## bare Mo(110) slab, MoCl5 adsorbed on a full inhibitor layer of C6H6 (bound by C6H6 → C6H5* + ½ H2; 2.6 per nm²), surface cell area 1.54 nm²
transition-state theory on optB88-vdW//r²SCAN+rVV10 results
remark: not checked against measurements; the adsorbed precursor is ionized, so this holds only at about one per cell; with estimated vibrations
Arrhenius E_des for intact molecular desorption at 400 °C: 1.53 eV
decadic logarithm of the molecular desorption rate constant in s⁻¹ at 250 °C: 2.1
decadic logarithm of the molecular desorption rate constant in s⁻¹ at 400 °C: 5.4
decadic logarithm of the molecular desorption rate constant in s⁻¹ at 550 °C: 7.5